## VBr3 [P-31m, trigonal], double counting: following, kelvin: 600
PBEsol+DMFT at 600 K, paramagnetic results
largest long-lived local moment along one axis in paramagnetic DMFT: 2.1 μ_B

## Li2CuO2 [Immm, orthorhombic], double counting: following, kelvin: 600
PBEsol+DMFT at 600 K, paramagnetic results
largest long-lived local moment along one axis in paramagnetic DMFT: 0.9 μ_B
maximum DMFT instantaneous local moment √⟨m_z²⟩: 0.95 μ_B

## Cs2Ag2CrS4 [Ibam], double counting: following, kelvin: 600
PBEsol+DMFT at 600 K with no U on the anions, paramagnetic results
largest long-lived local moment along one axis in paramagnetic DMFT: 2.1 μ_B
maximum DMFT instantaneous local moment √⟨m_z²⟩: 2.54 μ_B